{"compound": "ZrMoN2", "space_group": "P-6m2", "system": "-0.75% isotropic strain within the (0001) plane", "method": "r2SCAN+rVV10", "density of states within about 0.2 eV of the Fermi energy [states/eV per atom]": 0.217}